Simulation summary

* KBO2 (R-3c), neutral O vacancy (6-fold site), 48-atom cell, from the pure elements: r2SCAN ΔE$_{f}$ 6.5 eV
* Mg6LaCu2 (P4/mmm), neutral Mg-on-La antisite, 72-atom cell, from the pure elements: PET-OMat-S (machine-learned potential) ΔE$_{f}$ 1.4 eV
* cubic Pt$_{7}$Al (Fm$\bar{3}$m), neutral Al vacancy, 32-atom host supercell, Al-rich regime: rSCAN (remark: doubtful: it includes the strain energy of another functional's geometry) ΔE$_{f}$ 2.8 eV
* rhombohedral ordered ZnIn$_{1.5}$Al$_{0.5}$O$_{4}$ (R$\bar{3}$m), neutral Al antisite on the In site, 28-atom supercell, referenced to the pure elements: MACE-MPA-0+D3(BJ) (machine-learned potential) ΔE$_{f}$ -3.4 eV
* orthorhombic ordered Ga$_{0.75}$Al$_{0.25}$As$_{0.875}$Sb$_{0.125}$ (Pmm2), neutral As vacancy (site 2 of 4), 32-atom supercell, referenced to the pure elements: LDA (remark: doubtful: it includes the strain energy of another functional's geometry) ΔE$_{f}$ 3.7 eV
* hexagonal Zr$_{3}$Ta$_{2}$Ge$_{3}$ (P6$_{3}$/mcm), neutral Ta vacancy, 32-atom supercell, referenced to the pure elements: PET-MAD-S 1.6 (machine-learned potential) ΔE$_{f}$ 2.0 eV
* monoclinic In$_{5}$Ga$_{2}$P$_{5}$As$_{2}$ (Cm), neutral Ga antisite on the In site (site 3 of 5), 42-atom supercell, referenced to the pure elements: HSE06 (remark: doubtful: it includes the strain energy of another functional's geometry) ΔE$_{f}$ -0.2 eV
* tetragonal ordered LaFeGe$_{0.5}$Si$_{0.5}$ (P4mm), neutral Ge vacancy, 24-atom supercell, referenced to the pure elements: SCAN (remark: doubtful: it includes the strain energy of another functional's geometry) ΔE$_{f}$ 4.1 eV
* hexagonal SrHf$_{3}$As$_{4}$ (P6$_{3}$/mmc), neutral As vacancy (next to 6 Hf), 48-atom supercell, referenced to the pure elements: HSE06 (remark: doubtful: it includes the strain energy of another functional's geometry) ΔE$_{f}$ 3.1 eV
* monoclinic PtCuAl$_{4}$ (C2/m), neutral Al vacancy (next to 1 Cu and 3 Pt), 36-atom supercell, referenced to the pure elements: LDA (remark: doubtful: it includes the strain energy of another functional's geometry) ΔE$_{f}$ 2.5 eV
* orthorhombic ordered Sc$_{0.5}$In$_{0.5}$N (Pmmm), neutral In vacancy (site 1 of 2), 24-atom supercell, referenced to the pure elements: r2SCAN+rVV10 ΔE$_{f}$ 5.3 eV
* RuIr3 (C2/m), neutral Ru vacancy, 32-atom cell, Ir-rich: MACE-MPA-0 (machine-learned potential) ΔE$_{f}$ 1.8 eV
* Hf$_{2}$TiSe$_{4}$Te$_{2}$, neutral Se vacancy (site 2 of 4) in a sheet, 27-atom supercell, referenced to the pure elements: optB88-vdW (remark: doubtful: it includes the strain energy of another functional's geometry) ΔE$_{f}$ 2.9 eV
* Ta2Nb2VN5 (P-6m2), neutral N interstitial, 40-atom cell, from the pure elements: SOGGA (remark: doubtful: it includes the strain energy of another functional's geometry) ΔE$_{f}$ 3.4 eV
* NiCuAl4 (P-3m1), neutral Ni vacancy, 24-atom cell, from the pure elements: PBEsol ΔE$_{f}$ 1.6 eV
* tetragonal Y$_{2}$TiPt$_{3}$Al$_{4}$ (P$\bar{4}$m2), neutral Ti antisite on the Al site (site 1 of 3), 30-atom supercell, referenced to the pure elements: HSE06 (remark: doubtful: it includes the strain energy of another functional's geometry) ΔE$_{f}$ 0.8 eV
* trigonal Ni$_{7}$Ag$_{2}$ (P$\bar{3}$1m), neutral Ni vacancy (next to 6 Ag and 6 Ni), 27-atom host supercell, Ni-rich regime: BEEF-vdW ΔE$_{f}$ 0.4 eV
* VTe4 (Cccm), neutral Te vacancy, 30-atom cell, V-rich: SCAN+rVV10 (remark: doubtful: it includes the strain energy of another functional's geometry) ΔE$_{f}$ -0.7 eV
* Cd2HgSe2Te (Cm), neutral Te vacancy, 36-atom cell, from the pure elements: PBEsol ΔE$_{f}$ 1.8 eV
* trigonal NbWMoS$_{6}$ (P3m1), neutral Nb antisite on the Mo site, 36-atom supercell, referenced to the pure elements: rVV10 ΔE$_{f}$ -0.7 eV
* Hf2ZrPd9 (P4/mmm), neutral Zr-on-Pd antisite (site 3 of 4), 24-atom cell, from the pure elements: PBEsol ΔE$_{f}$ 2.0 eV
* cubic La$_{4}$Sn$_{3}$ (I$\bar{4}$3d), neutral C in an interstitial position, 28-atom host supercell, Sn-rich regime: r2SCAN ΔE$_{f}$ 1.6 eV
* orthorhombic Ga$_{3}$PAs$_{2}$ (C222), neutral As vacancy (site 1 of 3), 24-atom supercell, referenced to the pure elements: HSE06 (remark: doubtful: it includes the strain energy of another functional's geometry) ΔE$_{f}$ 3.6 eV
* monoclinic Li$_{2}$ThTl$_{2}$S$_{4}$ (C2/m), neutral Tl vacancy, 36-atom supercell, referenced to the pure elements: r2SCAN ΔE$_{f}$ 2.0 eV